DFT results

## boron nitride (BN) (F-43m)
GFN1-xTB (tight binding) results
E − E(P63/mmc): -116.0 meV per atom

## Hf<sub>2</sub>N<sub>2</sub>S (P-3m1)
LDA results
remark: doubtful: it includes the strain energy of another functional's geometry
E − E(P63/mmc): 18.42 meV per atom

## titanium phosphide (TiP) (P-6m2)
MACE-MPA-0 (machine-learned potential) results
E − E(P63/mmc): 48.24 meV per atom

## antifluorite sodium telluride
LDA results
remark: doubtful: it includes the strain energy of another functional's geometry
E − E(P63/mmc): -51.79 meV per atom